With hybrid DFT (HSE06), we obtain for a slab cut parallel to the (110) plane of CuNiCoTi (ca. 8 Å thick, outermost copper exchanged for molybdenum) an E_vac − EF of 4.35 eV.
With DFT (r2SCAN), we obtain for monoclinic Cd2Ba4As3P (Cm, No. 8) an electron effective mass m* of 0.60 m_e.
Calculations on the point defect Zn_C in monoclinic silver carbonate (substitution level 1/6) with DFT (r2SCAN) yield an a-axis length of 3.215 Å, a unit cell dimension b of 9.917 Å, a lattice constant c of 4.861 Å, an average distance from the dopant site to its 3 nearest neighbors of 1.875 Å and a ΔV_atom/V_atom of 2.963 %.
With DFT (r2SCAN), we obtain for the (10-10) surface of Au2Sn3 (R-3c) (8.4 Å film) a surface energy σ of 0.47 J/m^2.
With hybrid DFT (HSE06), we obtain for a tetragonal Cu2Au(110) slab (I4/mmm, No. 139) (d_slab = 10.8 Å) an E_vac − EF of 4.82 eV.
With DFT-PBEsol, we obtain for a hexagonal CuMgP(11-20) slab (P63mc, No. 186) (d_slab = 3.9 Å) a surface energy σ of 1.15 J/m^2.
With HSE06+D3(BJ), we obtain for WReTe4 (P-1) a computed VBM–CBM gap of 0.00 eV.
With LAK, we obtain for the point defect Pd_Cu (site 1 of 4) in orthorhombic Cu4Ag3Pt (Pmm2, No. 25) (with 25% palladium) a N(E) within ~0.4 eV of EF of 0.312 states/eV per atom.
With DFT (r2SCAN), we obtain for the (100) surface of Pb2SnS3 (Imm2) (8.3 Å film) an E_vac − E_CBM of 3.36 eV.
With hybrid DFT (HSE06), we obtain for cubic CuAuYMg (F-43m, No. 216) a N(E) within ~0.4 eV of EF of 0.536 states/eV per atom.
Calculations on the neutral point defect V_Ni in monoclinic NiPtSb4 (P2/m, No. 10) (relative to the pure elements, supercell of 24 atoms) with DFT (r2SCAN) yield a formation energy of 2.09 eV.
Calculations on the (110) surface of Zr2Ru3PdSi3 (Amm2) (3.5 Å film) with WC yield an E_vac − EF of 4.04 eV.
Calculations on Zn substituting for Ga in Sc3GaCN (P-3m1) (1 in 6) with hybrid DFT (HSE06) yield a N(E) within ~0.4 eV of EF of 0.402 states/eV per atom.
Calculations on orthorhombic LiGe2As3 (Imm2, No. 44) with DFT (r2SCAN) yield a bulk modulus K of 49 GPa.
Calculations on monoclinic Rh4Cr3 (C2/m, No. 12) with DFT (r2SCAN) yield a closest atom–atom distance of 2.496 Å.
Calculations on trigonal Pt2Si (diplatinum silicide) (P31m, No. 157) with mBEEF yield a N(E) within ~0.4 eV of EF of 0.209 states/eV per atom.